Calculations on the gas-phase silylation Ru(Me-amd)2(CO)2 + Si2H6 → Ru(Me-amd)(SiH3)(CO)2 + SiH3N(C(CH3)(NCH3))(CH3) (Me-amd: N,N'-dimethylacetamidinate) with ωB97X-D3(BJ) (ωB97X-V for some structures) yield a change in entropy from reactants to products at 298 K and 1 bar of 21.3 J/(mol K) and a zero-point energy difference (products minus reactants) of 5.3 kJ mol⁻¹.
Calculations on the oxidative addition reaction Ir(acac)(CO) + SiH₄ → IrH(SiH₃)(acac)(CO) in the gas phase (acac: acetylacetonate) with ωB97X-D3(BJ) yield a change in entropy from reactants to products at 298 K and 1 bar of -139.2 J/(mol K) and a zero-point energy difference (products minus reactants) of 9.1 kJ mol⁻¹.
Calculations on the gas-phase ligand exchange WO2Cl2 + Si2H6 → WH(O)2Cl + SiH3SiH2Cl with ωB97X-D3(BJ) yield a change in entropy from reactants to products at 298 K and 1 bar of 24.7 J/(mol K) and a zero-point energy difference (products minus reactants) of 0.9 kJ mol⁻¹.
Calculations on the gas-phase reaction Al(CH3)3 + Si(NH2)4 → Al(NHSi(NH2)3)(CH3)2 + CH4 (second reactant: a molecular model of an amino group; surface modeled: silicon nitride) with ωB97X-D3(BJ) (remark: the new group bends back onto the metal, which a surface may not allow) yield a change in entropy from reactants to products at 298 K and 1 bar of -32.5 J/(mol K) and a zero-point energy difference (products minus reactants) of 3.2 kJ mol⁻¹.
With ωB97X-D3(BJ), we obtain for SnCl₄ + CH₃OH → Sn(CH₃O)Cl₃ + HCl (gas-phase protonolysis) a change in entropy from reactants to products at 298 K and 1 bar of 2.0 J/(mol K) and a zero-point energy difference (products minus reactants) of -10.4 kJ mol⁻¹.
Calculations on SiF₄ + HCOOH → SiF₃OCHO + HF (gas-phase protonolysis) with ωB97X-D3(BJ) yield a change in entropy from reactants to products at 298 K and 1 bar of -3.4 J/(mol K) and a zero-point energy difference (products minus reactants) of -7.7 kJ mol⁻¹.
Calculations on the formation of Mo(OH)₂Br₂ from MoO₂Br₂ and H₂ via gas-phase addition with ωB97X-D3(BJ) yield a change in entropy from reactants to products at 298 K and 1 bar of -88.6 J/(mol K) and a zero-point energy difference (products minus reactants) of 25.4 kJ mol⁻¹.
With ωB97X-D3(BJ), we obtain for the gas-phase ligand exchange Al(CH3CH(CH3)O)(CH3)2 + Si2H6 → AlH(CH3CH(CH3)O)(CH3) + CH3SiH2SiH3 a change in entropy from reactants to products at 298 K and 1 bar of -1.0 J/(mol K) and a zero-point energy difference (products minus reactants) of 1.5 kJ mol⁻¹.
With ωB97X-D3(BJ), we obtain for the gas-phase reaction HfI4 + Si(NH2)(OSiH3)3 → Hf(NH2)I3 + SiI(OSiH3)3 (second reactant: a molecular model of an amino group on oxide; surface modeled: silicon oxynitride) (remark: the pair has a much lower bound form, so the molecule may stay on the site instead) a change in entropy from reactants to products at 298 K and 1 bar of 41.1 J/(mol K) and a zero-point energy difference (products minus reactants) of -4.4 kJ mol⁻¹.
Calculations on the gas-phase abstraction Ir(acac)(CO)2 + OH → Ir(CH3C(O)CHC(CH2)O)(CO)2 + H2O (acac: acetylacetonate) with ωB97X-D3(BJ) yield a change in entropy from reactants to products at 298 K and 1 bar of 7.4 J/(mol K) and a zero-point energy difference (products minus reactants) of -1.2 kJ mol⁻¹.
With ωB97X-D3(BJ), we obtain for TiI₄ + HCl → TiClI₃ + HI (gas-phase protonolysis) a change in entropy from reactants to products at 298 K and 1 bar of 18.6 J/(mol K) and a zero-point energy difference (products minus reactants) of -2.0 kJ mol⁻¹.
Calculations on vapor-phase SiH₂ insertion into a bond of GeH₄ producing GeH₃SiH₃ with ωB97X-D3(BJ) yield a change in entropy from reactants to products at 298 K and 1 bar of -133.8 J/(mol K) and a zero-point energy difference (products minus reactants) of 16.6 kJ mol⁻¹.
Calculations on BCl₃ + HCOOH → BCl₂OCHO + HCl (gas-phase protonolysis) with ωB97X-D3(BJ) yield a change in entropy from reactants to products at 298 K and 1 bar of -4.6 J/(mol K) and a zero-point energy difference (products minus reactants) of -10.6 kJ mol⁻¹.
With ωB97X-D3(BJ), we obtain for the gas-phase reaction Al(CH3)3 + cyclo[CH2SiH2CH2SiH2] → Al(CH2SiH2CH2SiH2CH3)(CH3)2 (second reactant: a molecular model of a carbosilane ring of two Si; surface modeled: a low-k organosilicate) (remark: the new group bends back onto the metal, which a surface may not allow) a change in entropy from reactants to products at 298 K and 1 bar of -167.9 J/(mol K) and a zero-point energy difference (products minus reactants) of 12.1 kJ mol⁻¹.
With ωB97X-D3(BJ), we obtain for the formation of MoCl₃ and SiH₃Cl from MoCl₄ and SiH₃ via gas-phase abstraction a change in entropy from reactants to products at 298 K and 1 bar of 6.6 J/(mol K) and a zero-point energy difference (products minus reactants) of 9.3 kJ mol⁻¹.
With ωB97X-D3(BJ), we obtain for the oxidative addition Pt(CH₃)₂(CO)(g) + H₂(g) → PtH₂(CH₃)₂(CO)(g) (remark: a species has a lower, rearranged form; a species is a high-lying triplet, not what would really form) a change in entropy from reactants to products at 298 K and 1 bar of -97.4 J/(mol K) and a zero-point energy difference (products minus reactants) of 9.7 kJ mol⁻¹.
Calculations on the gas-phase silylation ScCp2Cl + SiH4 → Sc(SiH3)Cp2 + HCl with ωB97X-D3(BJ) yield a change in entropy from reactants to products at 298 K and 1 bar of 5.0 J/(mol K) and a zero-point energy difference (products minus reactants) of -6.2 kJ mol⁻¹.
Calculations on the gas-phase reaction WCl5 + SiH(OSiH3)3 → W(Si(OSiH3)3)Cl4 + HCl (second reactant: a molecular model of a hydride; surface modeled: silica) with ωB97X-D3(BJ) (remark: the new group bends back onto the metal, which a surface may not allow) yield a change in entropy from reactants to products at 298 K and 1 bar of -41.0 J/(mol K) and a zero-point energy difference (products minus reactants) of -3.6 kJ mol⁻¹.
With ωB97X-D3(BJ), we obtain for the gas-phase protolysis SiH2I2 + CH3OH → SiH2IOCH3 + HI a change in entropy from reactants to products at 298 K and 1 bar of -6.5 J/(mol K) and a zero-point energy difference (products minus reactants) of -10.1 kJ mol⁻¹.
With ωB97X-D3(BJ), we obtain for the gas-phase ligand exchange MoOF4 + Si2H6 → MoH(O)F3 + SiH3SiH2F a change in entropy from reactants to products at 298 K and 1 bar of 31.7 J/(mol K) and a zero-point energy difference (products minus reactants) of 2.0 kJ mol⁻¹.
Calculations on the gas-phase reaction CoCp(CO)2 + C6H5OH → Co(OC6H5)(CO)2 + CpH (second reactant: a molecular model of a phenolic hydroxyl; surface modeled: an oxidised carbon mask, or a resist) with ωB97X-D3(BJ) (remark: a ground state's spin is unsure) yield a change in entropy from reactants to products at 298 K and 1 bar of 44.4 J/(mol K) and a zero-point energy difference (products minus reactants) of -13.4 kJ mol⁻¹.
With ωB97X-D3(BJ), we obtain for TiBr₄ + CH₃OH → Ti(CH₃O)Br₃ + HBr (gas-phase protonolysis) a change in entropy from reactants to products at 298 K and 1 bar of 14.5 J/(mol K) and a zero-point energy difference (products minus reactants) of -11.5 kJ mol⁻¹.
Calculations on NbF₅ + SiH₃N(CH₃)₂ → Nb(N(CH₃)₂)F₄ + SiH₃F (ligand exchange, gas phase) with ωB97X-D3(BJ) yield a change in entropy from reactants to products at 298 K and 1 bar of 1.5 J/(mol K) and a zero-point energy difference (products minus reactants) of -0.8 kJ mol⁻¹.
Calculations on BCl₃ + HI → BCl₂I + HCl (gas-phase protonolysis) with ωB97X-D3(BJ) yield a change in entropy from reactants to products at 298 K and 1 bar of 9.5 J/(mol K) and a zero-point energy difference (products minus reactants) of 1.3 kJ mol⁻¹.